TaNi$_{3}$ [Pmmn], (100) face, 8.4 Å film by WC -> density of states within about 0.2 eV of the Fermi level 0.663 states/eV per atom
TiGeSi [Fdd2], (100) face, 6.2 Å film by DFT (r2SCAN) -> density of states within about 0.2 eV of the Fermi level 0.672 states/eV per atom
1T'-molybdenum ditelluride, atomically thin sheet, 1 layer by DFT (LDA) -> density of states within about 0.2 eV of the Fermi level 0.263 states/eV per atom
D022 vanadium trialuminide, (100) face, 7.5 Å film by WC -> density of states within about 0.2 eV of the Fermi level 0.669 states/eV per atom, spin polarisation near the Fermi level -3.94 %, largest spin moment on one atom 0.814 μB
beta-molybdenum monoboride [Cmcm], (001) face, 6.1 Å film by DFT (r2SCAN) -> density of states within about 0.2 eV of the Fermi level 0.609 states/eV per atom
W$_{2}$Mo [C2/m], (110) face, 9.0 Å film by DFT-PBE -> density of states within about 0.2 eV of the Fermi level 0.820 states/eV per atom
Ru (ruthenium), (10$\bar{1}$0)-oriented film, about 9 Å thick, with Mo for the outermost Ru by DFT-PBE -> density of states within about 0.2 eV of the Fermi level 1.050 states/eV per atom
RuCuAl$_{4}$ [P4/mmm], (101) face, 6.7 Å film by DFT-PBEsol (remark: doubtful) -> density of states within about 0.2 eV of the Fermi level 0.540 states/eV per atom
FeNiB2 [Amm2], (010) surface, 5.7 Å film by DFT-PBEsol -> density of states within about 0.2 eV of the Fermi level 0.529 states/eV per atom, spin polarisation near the Fermi level -25.70 %, largest spin moment on one atom 1.760 μB
LaTh$_{3}$Zn$_{2}$ [Fmm2], (110) face, 9.7 Å film by DFT (r2SCAN) -> density of states within about 0.2 eV of the Fermi level 1.108 states/eV per atom
ordered TaAs$_{0.5}$P$_{0.5}$, (010)-oriented film, about 8 Å thick ({100} on the underlying tetragonal axes), with Bi for the outermost As by PW91 -> density of states within about 0.2 eV of the Fermi level 0.440 states/eV per atom
ZrPtGe$_{2}$ [Pmn2$_{1}$] by DFT-PBE -> density of states within about 0.2 eV of the Fermi level 0.379 states/eV per atom